Task: estimate the r2SCAN+rVV10 result for the (110) face of Ba2Sb (I4/mmm) (remark: perhaps lowered by a distortion).
Answer: surface energy 0.44 J/m2

Task: estimate the r²SCAN result for Hf8N7 (P-3m1).
Answer: shear modulus 149 GPa and Young's modulus 374 GPa

Q: What does r²SCAN give for CrScBa2N4 (P-1)?
A: The density is 5.10 g/cm³, the energy above competing phases is 111 meV/atom and the cohesive energy is 5.06 eV/atom.

Q: What does r2SCAN+rVV10 give for the (011) face of AgSbTe (P-1)?
A: The work function is 4.82 eV.

Q: What does r2SCAN+rVV10 give for Ga2Fe2Te5 (Pmn2_1)?
A: The net moment is 0.00 μB/atom.

Task: estimate the r2SCAN+U result for CoSc2ZrO6 (Ibca).
Answer: net moment 0.00 μB/atom

Task: estimate the r2SCAN+rVV10 result for Ga2Cu3Sb3 (P3).
Answer: density 6.61 g/cm³, energy above competing phases 29 meV/atom, cohesive energy 3.44 eV/atom and states at Fermi level 0.21 per eV per atom

Q: What does r²SCAN give for BaTa3Zn5 (I4/mmm)?
A: The volume is 19.9 Å³/atom.

Q: What does r²SCAN give for GaCaSb2 (Cm)?
A: The density is 4.96 g/cm³, the energy above competing phases is 57 meV/atom, the cohesive energy is 3.12 eV/atom and the states at Fermi level is 0.08 per eV per atom.

Task: estimate the r2SCAN+U+rVV10 result for SnCo2NiO6 (P-1).
Answer: energy of formation -1.33 eV/atom

Task: estimate the r2SCAN+rVV10 result for Ag2CuO4Se (P-1) (remark: the magnetic order is undecided).
Answer: largest atomic moment 0.57 μB, magnetisation 0.05 T, size of the spin polarisation at Fermi level 100 % and lead of parallel spins over the best other order 2 meV per magnetic atom

Q: What does r2SCAN+rVV10 give for CoSbSe3 (Pnma) (no spin)?
A: The density is 6.51 g/cm³ and the cohesive energy is 3.48 eV/atom.